Simulation summary

- freestanding (010)-oriented antipolar Pbca ZrO₂ thin film with a thickness of 6 cation layers, indices for (a, b, c) = (10.1, 5.3, 5.1) Å, 5 H₂O(ads) per 51 Å² on each side: LDA on r²SCAN+rVV10 geometries (remark: not checked against measurements) energy relative to the bulk monoclinic (P21/c) phase and free H2O at 0 K -161.3 meV per cation, energy of the crystal that it was cut from relative to the bulk monoclinic (P21/c) phase 26.4 meV per cation
- HfCp2Me2 adsorbed on amorphous Si2N2O with 1.7 NH2, 3.4 OH and 3.4 NH per nm², coverage 0.85 per nm², intact: HSE06-D3//r²SCAN+rVV10 (remark: not checked against measurements; one small patch, and a learned potential made the glass; the surface is metastable, as it has a lower form) adsorption energy (negative if bound) -1.03 eV
- uncovered (111) face of rhodium, Cl atom (bonded to 3 Rh of the surface; one of 3 alike) of reacted PCl3 (split into P (on Rh) and 3 × Cl (on Rh)), areal coverage of 1.01 per square nanometer: r²SCAN+rVV10 (remark: other products may be lower) shortest bond length Cl-Rh (to the surface) 2.40 Å, longest bond length Cl-Rh (to the surface) 2.48 Å, height above the adsorbate-free surface's top heavy atom 1.9 Å
- antipolar orthorhombic (Pbca) HfO2 with V on 3.12% of the cation sites and N on 1.56% of the anion sites, stress-free, one quasi-random Hf31VO63N cell: r²SCAN+rVV10 (remark: not checked against measurements) energy relative to the polar Pca21 phase -16.5 meV per formula unit
- Si(100)-(2×1), with one H on each dimer atom, reaction Mo(MeCp)(CO)2(NO) → Mo(CO)2(NO)* + MeCp* (opening one of the surface's Si-Si bonds; Mo(MeCp)(CO)2(NO) = dicarbonyl(methylcyclopentadienyl)(nitrosyl)molybdenum), 1.18 nm² cell: rev-vdW-DF2//r²SCAN+rVV10 (remark: r2SCAN+rVV10 missed its lab check on barriers; a lower path may exist) activation barrier (from the adsorbed state) 2.71 eV, transition-state energy (relative to the separated reactants) 2.18 eV
- the aqueous reaction H2O + GeH(OH)2(SiH3) → H2 + Ge(OH)3(SiH3), undissociated molecules at 1 mol/L in pure water, no explicit solvent: ωB97M-V/SMD//B3LYP-D4 (remark: checked against only a few measurements) Gibbs energy of reaction at 25 °C -24.1 kJ/mol, electronic energy of reaction -11.9 kJ/mol
- SiO2 on relaxed Si0.75Ge0.25(001), Ge atom (bonded to 4 Si at 2.37 to 2.40 Å; 2.5 Å into the Si0.75Ge0.25 from the interface) in a stack: HSE06 hybrid DFT (remark: one small model of the interface; the alloy is an ordered stand-in) intrinsic-atomic-orbital (IAO) charge of Ge (ground state) -0.18 e
- clean Ru(0001) single-crystal surface, ordered monolayer of the thiol C12H26S (R-SH → RS* + ½ H2, R = dodecyl), packing density 5.29 molecules/nm², 1 per supercell: rev-vdW-DF2 (remark: not checked against measurements) reaction energy per molecule (from the uncoated surface and the gas, negative if favourable) -3.06 eV, reaction energy per area (from the uncoated surface and the gas, negative if favourable) -16.2 eV/nm², work function of the uncoated surface 5.35 eV
- Be/Ge co-substituted wurtzite AlN with cation-site fractions of 25% Be and 25% Ge, 0 GPa, Al₂₄Be₁₂Ge₁₂N₄₈ quasirandom supercell, single configuration: DFT-LDA longitudinal sound speed along c at open circuit 10.00 km/s
- isolated neutral Ga–Pb diatomic system, ΔE = E_pair − ΣE_atom, lowest electronic state identified: scalar-relativistic LDA (remark: not checked against measurements; lacks spin-orbit coupling, which matters here) interaction energy (1.8 Å apart) 3.777 eV, interaction energy (2 Å apart) 0.083 eV, interaction energy (2.2 Å apart) -1.540 eV, interaction energy (2.4 Å apart) -2.364 eV
- the reaction NH3* + O* → NH2* + OH* on Al/Ir-terminated IrAl(110): RPBE//rev-vdW-DF2 (remark: not checked against measurements) reaction energy (each species adsorbed separately) 0.31 eV
- 4H-carborundum, O–N complex (Oᵢ–Nᵢ), 4H polytype, charge 0, spin 1/2, about Cs symmetry, nucleus: Si with 1 O at 1.81 Å, 1 N at 1.83 Å and 3 C at 1.88 to 1.92 Å, 1.83 Å from the atom with the most spin: PBEsol on HSE06 geometries (remark: this charge is never the stable one) net spin on the atom (in its Voronoi cell) 0.007 electrons
- interstitial N at the Σ3 (111)[1-10] symmetric tilt grain boundary in CsCl-type NiAl, 3.52 solute atoms per nm²: LAK + Landauer transport (remark: the same calculation in r2SCAN missed its lab check on pure metals' clean boundaries; may not be converged) specific resistance added to the clean boundary's 0.168 fΩ m², specific resistance 0.886 fΩ m², mean electron reflection probability 48.8 %, Landauer conductance per area 0.5514 ×10¹⁵ S/m²
- the gas-phase protolysis WOCl4 + HCOOH → WO(HCOO)Cl3 + HCl: CCSD(T)//ωB97X-D3(BJ) (remark: the same calculation in ωB97M-V missed its lab check on transition metals' reaction enthalpies) reaction enthalpy at 298 K -14.1 kJ/mol
- gas-phase proton-transfer reaction CuCl + H₂O₂ → Cu(OOH) + HCl: collision-limit rate theory on PBE0-D3(BJ)//ωB97X-D3(BJ) (remark: the same calculation in ωB97M-V missed its lab check on rates; no saddle was found, and the real rate may be far lower) log10 of an upper bound on the rate constant in cm³ molecule⁻¹ s⁻¹ (100 °C, high-pressure limit) -25.4, log10 of an upper bound on the rate constant in cm³ molecule⁻¹ s⁻¹ (200 °C, high-pressure limit) -21.9, log10 of an upper bound on the rate constant in cm³ molecule⁻¹ s⁻¹ (300 °C, high-pressure limit) -19.5, log10 of an upper bound on the rate constant in cm³ molecule⁻¹ s⁻¹ (400 °C, high-pressure limit) -17.9
- electron-impact fragmentation of Mo(CF₃)F₅ gas into the anion MoF₅⁻ and the cation CF₃⁺: PBE0-D3(BJ)//ωB97X-D3(BJ) (remark: not checked against measurements) thermochemical threshold energy at 0 K 6.71 eV
- dissociation of adsorbed TaI₂ into TaI* and I* on Si-terminated TaSi₂(10-12): optB88-vdW//rev-vdW-DF2 (remark: the same calculation in rev-vdW-DF2 missed its lab check; the surface itself rearranges) activation barrier from the adsorbed reactant 0.23 eV
- Cu₂O(100) with bridging OH at an areal density of 5.6/nm², standing in for copper's native oxide, reaction O-H* + HfCp(NMe2)3 → O-Hf(C5H5)(NMe2)2* + HNMe2 (HfCp(NMe2)3 = (cyclopentadienyl)tris(dimethylamido)hafnium), lateral cell area: 1.43 nm²: r²SCAN+rVV10 length of the new Hf-O bond in the product 1.96 Å
- aqueous conversion of [Zn(C7H6N2)(H2O)5]²⁺ (octahedral, singlet, ligand bound by 1 ring N, protonated at ring N) to [Zn(C7H6N2)(H2O)4]²⁺ (trigonal bipyramidal, singlet, ligand bound by 1 ring N, protonated at ring N), balanced by liquid water; ligand, in any protonation state: benzimidazole: LC-ωPBE-D3(BJ)/SMD//B3LYP-D4 with no outer waters (remark: not checked against measurements) standard Gibbs energy change at 25 °C 0.6 kJ/mol
- the gas-phase dissociation AlMe3(NMe3) → AlMe2(NMe3) + CH3: PBE0-D3(BJ)//ωB97X-D3(BJ) (remark: not checked against measurements) bond dissociation energy at 0 K 3.52 eV
- low-density a-InGaZnO₄ (ρ = 5.24 g/cm³), O atom (neighbours Ga at 1.87 Å (which has 4 O), In at 2.04 Å (5 O), In at 2.11 Å (4 O); 2.51 Å from the defect) at an O vacancy holding one H (charge -1; as H on metal; the missing O was bonded to 1 Ga and 2 Zn; nearest metals Zn at 1.3 Å, Zn at 1.6 Å, Ga at 1.7 Å, In at 3.1 Å and Zn at 3.5 Å): r2SCAN meta-GGA (remark: not checked against measurements; a learned potential made the glass; metals trap two of the electrons, and in HSE06 such forms are almost never as stable as charge +1; without the cell's charged background, about 0.2 eV higher per unit of positive charge; with the core hole its sign may differ) initial-state O 1s binding-energy shift (relative to its element's mean in the defect-free film) -0.57 eV, initial-state O 1s binding-energy shift (relative to the same atom without the defect) -0.77 eV
- SiO₂ (amorphous, dried, strained and exposed Si, free OH: 1.4/nm²), C atom (in C6H15O3Si; bonded to 2 H, O and C; one of 3 alike) of reacted Si(OEt)4 (split into C6H15O3Si (on O) and C2H5O (on Si)), areal coverage of 0.69 per square nanometer: r²SCAN ΔSCF on r²SCAN+rVV10 geometries (remark: its lab check passed, but had no case like this; one small patch, and a learned potential made the glass; the surface is metastable, as it has a lower form; other products may be lower) core-level C 1s binding energy (from the vacuum level of the adsorbate-free surface, calibrated to one measured line) 292.34 eV
- Ga-doped ZnO (P63mc, 6.25% of Zn sites substituted, 2.6×10²¹ cm⁻³), periodic dopants in charge state q = 0, undoped lattice parameters from r2SCAN, w/o SOC: TASK on r²SCAN geometries (remark: not checked against measurements) Fermi level above the conduction band edge 1.724 eV
- amorphous Ga-Zn-O with Ga:Zn = 1:1, O atom (bonded to 4 Zn; 2.76 Å from the defect) at interstitial H (charge -1; as H on metal; nearest metals Zn at 1.7 Å, Zn at 1.8 Å, Ga at 2.5 Å, Zn at 3.1 Å and Ga at 3.3 Å): r2SCAN meta-GGA (remark: not checked against measurements; a learned potential made the glass; usually not the lowest form at this charge; without the cell's charged background, about 0.2 eV higher per unit of positive charge; with the core hole its sign may differ) initial-state O 1s binding-energy shift (relative to its element's mean in the defect-free film) -0.42 eV, initial-state O 1s binding-energy shift (relative to the same atom without the defect) -0.23 eV